atomic O adsorbed on bare θ-TaN(0001), ending in Ta, coverage of 1.12 × 10¹⁴ cm⁻² by rev-vdW-DF2 (remark: the surface is metastable, as it has a lower form) → d_min(O_ads-Ta_surf) 2.05 angstrom